Simulation summary

An O atom (bonded to 2 In and 1 Ga; 2.97 Å from the defect) at interstitial H (charge -1; as H on metal; nearest metals Ga at 1.6 Å, Zn at 2.0 Å, Ga at 2.8 Å, In at 3.0 Å and Ga at 3.3 Å) in InGaZnO4 in the amorphous state was studied in HSE06 on r2SCAN geometries (remark: such values missed their lab check; a learned potential made the glass; usually not the lowest form at this charge; includes a lasting rearrangement of the glass), where its ¹⁷O C_Q equals 6.07 MHz. Within HSE06 ΔSCF on r2SCAN+rVV10 geometries, an Al atom (in C2H6Al; bonded to 2 C, and to O of the surface) of the adsorbed product of the step O-SiMe3* + Al2Me6 → O-Al2Me5* + SiMe4 (earlier: SiMe3(NMe2) binds at O-H and loses NMe2 as HNMe2) on α-cristobalite SiO2(101) with 4.9 single silanols per nm² (coverage 0.61 per nm²) (remark: its lab check passed, but had no case like this; its calibration, in a metal, may not carry over; the product may have lower forms) is found to have an Al 2p3/2 core-level binding energy (CLBE, from the surface's pre-adsorption vacuum level, aligned to one measured peak) of 78.88 eV.